[r2SCAN with hybrid band edges] amorphous Nd0.6Hf0.4O1.7 in contact with GaN (remark: a learned potential made the glass; 4f levels left out): valence-band offset ΔE_v (hole barrier) = 0.808 eV
[r2SCAN with HSE06 band edges] CoTc on an amorphous ZrO2 substrate (remark: a learned potential made the glass; doubtful): φ_Bp = 3.589 eV
[r2SCAN with HSE06 band edges] crystalline W3Al on an amorphous ZrO2 substrate, with 2 O/nm² at the interface (remark: a learned potential made the glass; doubtful): φ_Bp = 3.886 eV
[r2SCAN with HSE06 band edges] crystalline Zr3Ta on an amorphous ZrO2 substrate, with 4.5 O/nm² at the interface (remark: a learned potential made the glass; doubtful): φ_Bp = 4.169 eV